Within rev-vdW-DF2, Si-terminated IrSi(011) (axes b < a < c) with 10.2 P per nm² preadsorbed plus adsorbed atomic Ir (1.57 nm² cell) (remark: the surface itself rearranges; the layer rearranges into a higher form than its reference, and a lower one may exist; an adsorbed state may be short-lived) is found to have a shortest bond from adsorbate Ir to surface P of 2.35 Å, a shortest bond from adsorbate Ir to surface Si of 2.46 Å and a shortest bond from adsorbate Ir to surface Ir of 2.77 Å.